DFT results

Compound  Case  Method  Remark  Energy above the most stable configuration (3m site symmetry) [eV]  Average Cl nearest-neighbor distance [Å]  Minimum nearest-neighbor bond length d_min of Cl [Å]  Longest Cl nearest-neighbor bond length [Å]  Shift of Cl away from its nominal lattice site [Å]  Total spin moment per impurity [Bohr magnetons]
2H-WS2:Cl (P63/mmc, [Cl] = 7.7×10²⁰ cm⁻³, 2.08% of S sites)  bulk layered crystal, periodic array of neutral dopants, at the undoped r2SCAN+rVV10 lattice, a competing form, site symmetry m  r2SCAN+rVV10  not checked against measurements  -0.02  2.593  2.488  2.803  0.27  1